{"formula": "Na-Zn compound NaZn2", "sg": "P6/mmm", "xc": "DFT (PBEsol)", "elastic constant C13 [GPa]": 24.90, "elastic constant C33 [GPa]": 40.83, "elastic constant C44 [GPa]": 18.63, "Poisson's ratio (Hill average)": 0.254, "longitudinal speed of sound in a polycrystal [km/s]": 3.772, "transverse speed of sound in a polycrystal [km/s]": 2.167}
{"formula": "cristobalite-type boron phosphate", "xc": "r2SCAN meta-GGA", "static dielectric constant": 5}